Computed values

| compound | space group | system | functional | remark | energy relative to the P-43m order [meV/atom] |
|---|---|---|---|---|---|
| ordered Hg0.25Zn0.75S | Amm2 | atomic ordering with Ima2 symmetry | hybrid DFT (HSE06) | - | 7.555 |
| Au3NbTe4 | P-42m | - | SevenNet-0 (machine-learned potential) | - | 133.7 |
| B3N4Sc | Amm2 | atomic ordering with Imm2 symmetry | RPA@r²SCAN | doubtful: a label or description may not fit the structure that was computed | -237.7 |